formula  case  theory  remark  result
non-defective In–O linkage near the a-SiO₂/a-InGaZnO₄ heterointerface (model 2)  0.4 Å into the amorphous SiO2 from interface 1, total charge 0, reaction: among the atoms of In-O + H2, a step that breaks H-H and forms In-H and O-H  HSE06 hybrid DFT  one path at one site in one model; a more direct path may be much lower; not checked against measurements  transition-state energy relative to the isolated neutral site and gas-phase H₂ 1.76 eV
oxygen vacancy near the a-HfO₂/a-InGaZn₄O₇ interface  0.2 Å into the amorphous HfO2 from interface 1, total charge 0, reaction: the O vacancy + H2 → 2 H on its cations  HISS  one path at one site in one model; more than one step, with one saddle converged; not checked against measurements  transition-state energy relative to the isolated neutral site and gas-phase H₂ 1.00 eV
O vacancy close to the GaN(0001)/Al₂O₃ interface  2.7 Å into the amorphous Al2O3 from interface 1, the Ga face, (0001), of GaN against Al2O3, total charge 0, reaction: the O vacancy + H2 → 2 H on its cations  r2SCAN+rVV10  one path at one site in one model; not checked against measurements  transition-state energy relative to the isolated neutral site and gas-phase H₂ 0.87 eV; final-state energy, EFS, with the bare neutral site and H₂ in the gas phase as the energy zero -0.88 eV
ordinary Al–O bond in the vicinity of the interface of amorphous Al₂O₃ on amorphous In₃GaZn₂O₈  0.0 Å into the amorphous Al2O3 from interface 1, total charge 0, reaction: among the atoms of Al-O + H2, a step that breaks In-O, In-O, Zn-O, O-Al, O-Al, Al-O and H-H and forms Ga-H, Ga-O, In-H, Zn-O, Zn-O, O-Al, O-H and Al-O  RPBE  one path at one site in one model; a more direct path may be much lower; may include a change elsewhere in the stack; not checked against measurements  transition-state energy relative to the isolated neutral site and gas-phase H₂ 3.53 eV